According to r2SCAN+rVV10 with HSE06 band edges, a V<sub>H</sub> center in C<sub>17</sub>H<sub>17</sub>ClN<sub>2</sub>O<sub>3</sub> (#2) (Wyckoff site 2i, x = 0.14, y = 0.57, z = 0.31) (remark: further charges may be stable) has a zero phonon line (electron capture at charge +1) of 3.10 eV, a relaxation energy (electron capture at charge +1) of 0.27 eV, a mean phonon energy (electron capture at charge +1) of 104 meV, a classical barrier to nonradiative capture (electron capture at charge +1) of 7.48 eV, an emission peak if radiative (electron capture at charge +1) of 2.83 eV and an emission width at 300 K (electron capture at charge +1) of 0.40 eV.
At the r2SCAN with HSE06 band edges level, a Se<sub>Zn</sub> center in ordered ZnTe<sub>0.2</sub>Se<sub>0.8</sub> (#119) (4e site (0, 0, 0.19)) shows a zero phonon line (hole capture at charge -2) of 1.44 eV, a relaxation energy (hole capture at charge -2) of 0.39 eV, a mean phonon energy (hole capture at charge -2) of 16 meV, a classical barrier to nonradiative capture (hole capture at charge -2) of 0.71 eV, an emission peak if radiative (hole capture at charge -2) of 1.05 eV and an emission width at 300 K (hole capture at charge -2) of 0.34 eV.